DFT results

compound  theory  interface energy per unit area [J/m2]
Ta2Ni contact on GaSb(110)  r²SCAN  0.83
V contact on BP(110)  r²SCAN  0.77
Ni2Ge contact on CdSe(000-1)  r²SCAN  1.12
ErH2 on AlGaSb2(110)  r²SCAN  0.58
LaZn contact on AlGaN2(0001)  r²SCAN  0.23
Sc on CdS(10-10)  r²SCAN  -3.21
WRh3 contact on AlGaSb2(001)  r²SCAN  0.38
MoSi2 contact on Cd2SeTe(110)  r²SCAN  1.77